DFT results

1. Ni5GeSi [#123]: HSE06 density of states within about 0.2 eV of the Fermi energy 0.134 states/eV per atom
2. BaSrH3Br [C2/m]: PBEsol ΔHf -1.06 eV/atom
3. B3AlP2Sb2 [#156]: HSE06 compression modulus 111 GPa
4. InGaS2 [#140]: r2SCAN a 7.891 Å, lattice parameter c 5.910 Å, mass per unit volume 4.489 g/cm^3, mean nearest-neighbour distance 2.452 Å, mean separation ⟨d⟩ between indium and its 6 closest neighbors 2.972 Å